Calculated properties

monoclinic (P21/c) HfO2 with Y on 6.25% of the cation sites and compensating vacancies on 1.56% of the O sites, with the dopants filling adjacent cation planes in turn, normal to the polar phase's b axis, stress-free, Hf30Y2O63 cell by r2SCAN => mean static permittivity (at fixed strain) 17.6, lowest principal static permittivity (at fixed strain) 14.7, middle principal static permittivity (at fixed strain) 18.3, highest principal static permittivity (at fixed strain) 19.6
solid Fe(C7H7O2)(C5H5) (C7H7O2 has SMILES COC([O-])=C1C=CC=C1), molecular crystal, space group P21/c, 8 formula units per primitive cell by r2SCAN+rVV10//rev-vdW-DF2 (remark: the same calculation in rev-vdW-DF2 missed its lab check on differences between like compounds) => static sublimation energy (no vibrations) 109.6 kJ/mol, sublimation enthalpy at 298 K (estimated as the static energy minus 2RT) 104.6 kJ/mol